Simulation summary

compound; case; theory; remark; result
gaseous trimethylborane (BMe3); "C atom (bonded to 3 H and B; one of 3 alike), one molecule in free space"; RPBE ΔSCF on r²SCAN+rVV10 geometries; -; "C 1s core ionization energy (vacuum-level reference, calibrated using one measured peak) 289.88 eV; C 1s XPS peak shift in binding energy, referenced to C with 4 bonded H neighbours in CH4 vapour -0.96 eV"
low-density a-InGaZnO4 (ρ = 5.53 g/cm³); "Zn atom (bonded to 4 O; 3.37 Å from the defect) at interstitial H (charge +1; as a hydroxyl; nearest metals Zn at 2.3 Å, Ga at 2.4 Å, Zn at 2.8 Å, Zn at 2.9 Å and Zn at 3.1 Å)"; r2SCAN; "not checked against measurements; a learned potential made the glass; without the cell's charged background, about 0.2 eV higher per unit of positive charge; with the core hole its sign may differ"; "initial-state Zn 1s core-level binding energy shift relative to the Zn average in the defect-free film 0.12 eV; initial-state Zn 1s core-level shift (CLS) from the same atom's binding energy in the pristine structure 0.33 eV"